DFT results

Crystal & Space group & System & Method & Remark & Result \\
\hline
MgSrBaSi$_2$O$_7$ & P2$_1$ & - & DFT-LDA & doubtful: it includes the strain energy of another functional's geometry & ΔE$_{mix}$ vs. P$\bar{4}$21m Ba$_2$MgSi$_2$O$_7$ and P$\bar{4}$21m Sr$_2$MgSi$_2$O$_7$ 1.271 meV atom⁻¹ \\
PdMnP & P31m & neutral phosphorus monovacancy (V$_{P}$) (3-fold site), 27-atom cell & r²SCAN & - & average outward breathing displacement of the defect's nearest neighbours -0.160 angstrom; maximum change in position of a host atom 0.330 angstrom \\
Pb$_5$SSe$_3$Te & Cm & (010) facet, 4.3 Å film & HISS & - & E$_{vac}$ − E$_{VBM}$ 5.30 eV \\
Sn$_4$In$_3$AgBa$_2$ & P$\bar{4}$m2 & neutral silver-on-indium antisite defect (Ag$_{In}$) (5-fold site), 30-atom cell, from the pure elements & MACE-MPA-0 (machine-learned potential) & - & defect formation enthalpy ΔH$_f$ -0.38 eV \\
InSb$_5$Se$_4$Te$_5$ & - & 2D sheet & MS1 & doubtful & electron affinity χ 4.39 eV \\
MoTi$_5$C$_4$Si$_2$ & P3m1 & substitutional gallium impurity at the silicon site (Ga$_{Si}$) (next to 3 Mo and 3 Ti), 1 in 8 & GGA-PBEsol & - & N(E) within ~0.4 eV of E$_F$ 0.314 states/eV per atom \\
ScLa$_2$Te$_2$S$_2$ & I4/mmm & (100) facet, 4.8 Å film & r²SCAN & - & specific surface energy 0.45 J m⁻² \\
Au$_2$Mg$_2$Ba$_2$Si$_3$Ge & C2 & - & GGA-PBEsol & doubtful: it relaxed to a cell whose proportions differ from the given one's by over 8% & ΔH$_f$ -0.51 eV/atom \\
NaGeSb & P63mc & (10-10) surface, 13.9 Å film & WC & - & workfunction 3.75 eV \\
SnNiBaGe$_2$ & I4mm & - & GGA-PBEsol & - & N(E) within ~0.4 eV of E$_F$ 0.384 states/eV per atom \\
Pt$_7$Rh$_2$ & P$\bar{3}$1m & - & HSE & doubtful: it includes the strain energy of another functional's geometry & ΔH$_f$ 0.01 eV/atom \\
Pt$_4$S$_5$Te$_3$ & Pm & 2D sheet, 2 layers & DFT-LDA & - & N(E) within ~0.2 eV of E$_F$ 0.184 states/eV per atom \\
Pt$_2$SnTiSe$_8$ & C2/m & - & r2SCAN+rVV10 & - & N(E) within ~0.4 eV of E$_F$ 0.224 states/eV per atom \\
Zn4Ge4SiAs7 & P1 & close pair & r2SCAN+D3(BJ)-ATM+SOC & doubtful: it includes the strain energy of another functional's geometry & binding energy E$_b$ of the defect pair (negative for attraction) -0.086 eV \\
AlFeCrHf & F$\bar{4}$3m & (110) facet, 4.3 Å film & DFT-LDA & - & magnetic moment 0.88 Bohr magnetons per atom \\
IrRb$_4$O$_4$ & C2/m & neutral rubidium monovacancy (V$_{Rb}$) (6-fold site), 36-atom cell & r2SCAN0 & doubtful: the k-mesh, or the interpolation on it, may be too coarse & theoretical HOMO-LUMO gap 0.542 eV \\
Ni$_5$Pd & P$\bar{6}$m2 & (11$\bar{2}$0) facet, 5.1 Å film & HSE & - & theoretical band gap 0.00 eV \\
SnGe$_2$Si$_3$N$_8$ & R$\bar{3}$m & neutral nitrogen monovacancy (V$_{N}$) (next to 1 Ge and 3 Si), 28-atom cell & r²SCAN & - & average outward breathing displacement of the defect's nearest neighbours 0.054 angstrom; maximum change in position of a host atom 0.095 angstrom \\
Y2NbVSe8 & I-4 & - & vdW-DF & - & effective mass of electrons 1.31 m0 \\
ZrGa2Al & I-4m2 & - & MACE-MPA-0 (machine-learned potential) & - & single-crystal elastic constant C44 67.04 GPa; polycrystalline Poisson's ratio ν (Hill average) 0.188; polycrystalline P-wave velocity 5.665 km/s; speed of sound (shear waves, polycrystal) 3.512 km/s; θ$_D$ from elastic constants 446.7 K \\
ZnTi$_2$Zr$_3$ & P4/mmm & (110) facet, 8.6 Å film & HSE & - & theoretical band gap 0.00 eV \\
Al$_3$PdCo$_2$ & P4/mmm & (110) facet, 4.0 Å film & HSE12s & doubtful: it includes the strain energy of another functional's geometry & specific surface energy 0.68 J m⁻² \\
AlCo$_2$U$_2$ & P4/mbm & (100) facet, 10.5 Å film & DFT-LDA & - & N(E) within ~0.2 eV of E$_F$ 2.015 states/eV per atom; near-E$_F$ spin polarization 40.27 %; maximum spin magnetic moment on a single atom 1.795 μB \\
RhNaRb$_2$Br$_6$ & P$\bar{3}$m1 & neutral rubidium monovacancy (V$_{Rb}$), 30-atom cell & r²SCAN & - & average outward breathing displacement of the defect's nearest neighbours 0.057 angstrom; maximum change in position of a host atom 0.091 angstrom \\
Sc2Pd9Te & P4/mmm & Pt substituting for Pd (site 4 of 4), 2.78% Pt & SOGGA11 & - & N(E) within ~0.4 eV of E$_F$ 0.672 states/eV per atom \\
InPdSr & Pnma & (001) facet, 8.5 Å film & GGA-PBEsol & - & specific surface energy 0.92 J m⁻² \\
V$_3$Ta$_4$ & P6/mmm & neutral tantalum monovacancy (v$_{Ta}$) (14-fold site), 28-atom cell, V-rich & r²SCAN & - & defect formation enthalpy ΔH$_f$ 3.33 eV \\
Rb2In2As2O & C2/m & N substituting for O, 1 in 4 & GGA-PBEsol & doubtful & total spin moment m$_s$ of the cell 0.212 μB; maximum spin magnetic moment on a single atom 0.082 μB \\
Co$_8$NbZr$_3$ & Cm & neutral zirconium-on-cobalt antisite defect (Zr$_{Co}$) (site 4 of 4), 36-atom cell, from the pure elements & GGA-PBEsol & - & defect formation enthalpy ΔH$_f$ 1.23 eV \\
ScLaC & Pmmn & substitutional strontium impurity at the lanthanum site (Sr$_{La}$), 1 in 12 & GGA-PBEsol & - & substitution energy E$_{sub}$ 0.50 eV \\
Rh$_2$Ta & Cmmm & (010) facet, 6.0 Å film & rev-vdW-DF2 & doubtful: it includes the strain energy of another functional's geometry & specific surface energy 2.96 J m⁻² \\
InPt$_3$La$_2$Ge$_4$ & P$\bar{4}$m2 & neutral germanium-on-platinum antisite defect (Ge$_{Pt}$) (5-fold site), 30-atom cell & r2SCAN+SOC & - & N(E) within ~0.4 eV of E$_F$ 0.282 states/eV per atom \\